Simulation summary

Formula & Symmetry & Method & Result \\
\hline
intermetallic Sr2PtCu & No. 38 & r2SCAN & mean Bader charge (Sr) 1.30 e; mean Bader charge (Pt) -1.74 e; mean Bader charge (Cu) -0.86 e \\
niobium chromium aluminum carbide Nb2Cr4Al3C3 & No. 15 & r2SCAN & mean Bader charge (Nb) 1.27 e; mean Bader charge (Cr) 0.46 e; mean Bader charge (Al) 0.17 e; mean Bader charge (C) -1.63 e \\
C11H15NO & No. 2 & r2SCAN+rVV10 & mean Bader charge (C) 0.15 e; mean Bader charge (H) 0.07 e; mean Bader charge (O) -1.28 e; mean Bader charge (N) -1.32 e \\
barium bismuth protactinium sulfide Ba2BiPaS6 & No. 12 & r2SCAN+rVV10 & mean Bader charge (Ba) 1.54 e; mean Bader charge (Bi) 1.45 e; mean Bader charge (Pa) 2.32 e; mean Bader charge (S) -1.14 e \\
CoBaP2O7 & No. 14 & r2SCAN+U & mean Bader charge (Ba) 1.70 e; mean Bader charge (Co) 1.47 e; mean Bader charge (P) 3.87 e; mean Bader charge (O) -1.56 e \\
intermetallic ScMgHf & No. 129 & r2SCAN & mean Bader charge (Sc) 1.04 e; mean Bader charge (Mg) -0.32 e; mean Bader charge (Hf) -0.71 e \\
intermetallic Mg3Pt4Al & No. 123 & r2SCAN & mean Bader charge (Mg) 1.62 e; mean Bader charge (Pt) -1.77 e; mean Bader charge (Al) 2.23 e \\
intermetallic Ta3Rh4In & No. 51 & r2SCAN & mean Bader charge (Ta) 1.21 e; mean Bader charge (Rh) -1.00 e; mean Bader charge (In) 0.40 e \\
CmZnAl3 & No. 107 & r2SCAN & mean Bader charge (Cm) 1.26 e; mean Bader charge (Zn) -1.94 e; mean Bader charge (Al) 0.23 e \\
Fe2TeSe & No. 99 & r2SCAN+rVV10 & mean Bader charge (Fe) 0.63 e; mean Bader charge (Te) -0.50 e; mean Bader charge (Se) -0.75 e \\
intermetallic ZrZn4 & No. 74 & r2SCAN & mean Bader charge (Zr) 1.36 e; mean Bader charge (Zn) -0.34 e \\
intermetallic NiRh5Pt4 & No. 123 & r2SCAN & mean Bader charge (Ni) 0.25 e; mean Bader charge (Rh) 0.11 e; mean Bader charge (Pt) -0.20 e \\
Na2ZnGe & Cmcm & r2SCAN & mean Bader charge (Na) 0.79 e; mean Bader charge (Zn) -0.21 e; mean Bader charge (Ge) -1.37 e \\
intermetallic Ti6CuGa & No. 123 & r2SCAN & mean Bader charge (Ti) 0.59 e; mean Bader charge (Cu) -1.80 e; mean Bader charge (Ga) -1.73 e \\
calcium yttrium nickel sulfide CaYNiS3 & No. 63 & r2SCAN & mean Bader charge (Ca) 1.54 e; mean Bader charge (Y) 1.97 e; mean Bader charge (Ni) 0.38 e; mean Bader charge (S) -1.29 e \\
intermetallic ScTiIn & No. 63 & r2SCAN & mean Bader charge (Sc) 1.30 e; mean Bader charge (Ti) 0.36 e; mean Bader charge (In) -1.66 e \\
KPdBrF2 & Cmcm & r2SCAN & mean Bader charge (K) 0.89 e; mean Bader charge (Pd) 0.84 e; mean Bader charge (Br) -0.32 e; mean Bader charge (F) -0.71 e \\
KHTeO3 & No. 2 & r2SCAN & mean Bader charge (K) 0.88 e; mean Bader charge (H) 0.63 e; mean Bader charge (Te) 2.31 e; mean Bader charge (O) -1.27 e \\
lanthanum iron silicide La2FeSi2 & No. 12 & r2SCAN & mean Bader charge (La) 1.26 e; mean Bader charge (Fe) -0.15 e; mean Bader charge (Si) -1.19 e \\
Nb3Ti3GeSi2 & No. 189 & r2SCAN & mean Bader charge (Ti) 1.15 e; mean Bader charge (Nb) 0.56 e; mean Bader charge (Ge) -1.83 e; mean Bader charge (Si) -1.66 e \\
Mg3Pt2 & C2/m & r2SCAN & mean Bader charge (Mg) 1.58 e; mean Bader charge (Pt) -2.38 e \\
intermetallic Rh4Ir3Zn & No. 12 & r2SCAN & mean Bader charge (Rh) -0.01 e; mean Bader charge (Ir) -0.16 e; mean Bader charge (Zn) 0.54 e \\
Mo2C & P-31m & r2SCAN & mean Bader charge (Mo) 0.79 e; mean Bader charge (C) -1.59 e \\
intermetallic La3Rh2In4 & No. 174 & r2SCAN & mean Bader charge (La) 1.36 e; mean Bader charge (Rh) -1.32 e; mean Bader charge (In) -0.36 e \\